Computed values

sX-LDA gives Zn3Se2Te [P3m1] a theoretical bandgap of 1.32 eV.

HSE06 gives BiSc3SeTe5 [Cm] ((100) in-plane biaxial strain of +1%) a theoretical bandgap of 1.30 eV.

DD-r2SCANH gives Al2GaPAs2 [I-4m2] a theoretical bandgap of 2.19 eV.

HSE06 predicts that Mo3RuCN [Imm2] has a theoretical bandgap of 0.00 eV.

M06 gives CdAg2GeSe2S2 [P1] a theoretical bandgap of 2.10 eV.

DSH predicts that ZnMg3SeTe3 [Cm] ((100) in-plane biaxial strain of -0.75%) has a theoretical bandgap of 3.12 eV.

HISS+SOC gives GaAgCl3Br [P1] a theoretical bandgap of 5.21 eV.

LDA predicts that B4AsP3 [Cm] has a theoretical bandgap of 0.82 eV.

r2SCAN+D3(BJ) predicts that BiSr2Cl [R-3m] has a theoretical bandgap of 0.98 eV.

r2SCAN50 predicts that ZnGa2Se4 [P-42m] has a theoretical bandgap of 4.74 eV. As measured, ZnGa2Se4 (phase not stated) has a band gap of 2.2 eV (298 K, approximate value).

PBEsol predicts that Pt4MoZr [Pmmm] has a theoretical bandgap of 0.00 eV.

r2SCAN+SOC predicts that AgZnPd10 [C2/m] has a theoretical bandgap of 0.00 eV.

HSE12s predicts that MoW2N3 [R32] has a theoretical bandgap of 0.00 eV.

HSE06 predicts that Sn3AlLu2O6 [C2/m] (keeping the Lu2ScSn3O6 lattice) has a theoretical bandgap of 0.00 eV.

HISS gives HfRhAu2 [P4/mmm] a theoretical bandgap of 0.00 eV.

HSE06 gives Ag8W [I4/mmm] a theoretical bandgap of 0.00 eV.

HISS gives Ta3Nb5Pt2 [Amm2] a theoretical bandgap of 0.00 eV.

HSE06 predicts that VBaPO6 [P312] has a theoretical bandgap of 2.94 eV.

r2SCAN predicts that PbGa2MgN4 [I-42m] has a theoretical bandgap of 0.88 eV.

PBEsol gives LaInCN2O2 [P3m1] (on the lattice of LaYCN2O2) a theoretical bandgap of 2.02 eV.

GLLB-SC gives Cd2BeS3 [I-4m2] a theoretical bandgap of 3.03 eV.

optB88-vdW+SOC gives Ni3MgS4 [P-43m] (keeping the MnNi3S4 lattice) a theoretical bandgap of 0.00 eV.

vdW-DF-cx gives Cu3Si (tricopper silicide) [P63/mmc] a theoretical bandgap of 0.00 eV.

HSE06 predicts that IrPdCuGa [F-43m] (-1% biaxial strain in the (001) plane) has a theoretical bandgap of 0.00 eV.

HSE06 predicts that Te2SeSO8 [Cm] ((010) in-plane biaxial strain of +3%) has a theoretical bandgap of 4.27 eV.

PBEsol gives MgCdSSe [R3m] (-0.75% biaxial strain in the (0001) plane) a theoretical bandgap of 1.27 eV.

HSE06 gives Cd4SSe3 [Cm] a theoretical bandgap of 1.62 eV.

SOGGA11-X predicts that SrGeNb2O8 [C2/m] (-3% biaxial strain in the (001) plane) has a theoretical bandgap of 7.81 eV.

HSE03 gives PtHfS2Se2 [Cm] (keeping the TiPtS2Se2 lattice) a theoretical bandgap of 0.54 eV.

LAK predicts that Zr3S4Se2 [P3m1] has a theoretical bandgap of 1.05 eV.

HSE06 gives GaIn3AsSb3 [Pm] a theoretical bandgap of 0.00 eV.

HSE06 gives Th2N2Se [P-3m1] (under uniaxial strain of +2% in the [1-100] direction, other dimensions fixed) a theoretical bandgap of 2.40 eV.